* ZrHf₂S₃Se₃ in Cm, monoclinic: r2SCAN+D3(BJ) directionally averaged hole effective mass (harmonic mean) 0.300 m_e, alloy formation enthalpy from the Cm parent compounds HfSSe and ZrSSe -0.177 meV per atom
* L12 FeNi₃ in Pm-3m, cubic, Cd substitutional on Ni (CdNi), 1 out of 24: r²SCAN (remark: doubtful) total spin moment per cell 40.33 Bohr magnetons
* SnMnCs₂Te₄(0 0 1) surface in Fddd, orthorhombic, 19.0 Å thick film: SevenNet-0 (machine-learned potential) specific surface energy 0.06 J m⁻²
* rutile VO₂ in P4₂/mnm, tetragonal, Lu substitutional on vanadium (Lu_V), 1 out of 8: PBEsol+SOC near-Fermi-level density of states (DOS, window half-width ≈ 0.4 eV) 0.469 states/eV per atom, total spin moment per cell 5.997 Bohr magnetons, largest single-site spin moment (m_max) 1.020 Bohr magnetons, magnitude of the largest atomic orbital magnetic moment 0.023 Bohr magnetons
* ZnSnCdO₃ in P2₁/m, monoclinic, Ga substitutional on Zn (GaZn), 1 out of 4: r2SCAN+D3(BJ) energy of substitution -0.25 eV
* GaSb, Rh substitutional on Ga (RhGa), 1 out of 16: HSE06 (remark: doubtful: the moment doesn't fit the electron count, so bands are partly filled on this k-mesh) calculated energy gap between occupied and unoccupied states 0.000 eV, total spin moment per cell 1.759 Bohr magnetons, largest single-site spin moment (m_max) 0.868 Bohr magnetons
* Cs4AuHCl2 in P2/m: r2SCAN+D4 calculated maximum bandgap in the neighbourhood of the Fermi energy 2.728 eV, calculated energy gap between occupied and unoccupied states 2.728 eV
* Sr₄PBiO in I4mm, tetragonal, Sn substitutional on Bi (SnBi), 1 out of 5: PBEsol (remark: doubtful) energy of substitution 1.34 eV
* CuPN2 in I-42d, Co substituting for P, 1 in 8: HSE06 (remark: doubtful: it includes the strain energy of another functional's geometry) energy of substitution 4.58 eV
* CaCs₂ICl₃ in Immm, orthorhombic: LAK (remark: doubtful: it includes the strain energy of another functional's geometry) alloy formation enthalpy from the I4/mmm parent compounds Cs₂CaI₄ and Cs₂CaCl₄ 74.50 meV per atom
* AgCu3In in P-1: N12 (remark: doubtful: it includes the strain energy of another functional's geometry) E_form 0.03 eV per atom
* Pt₂HfS₂Se₄ in C2/m, monoclinic: SevenNet-l3i5+D3(BJ) (machine-learned potential) volume 20.8 Å^3/atom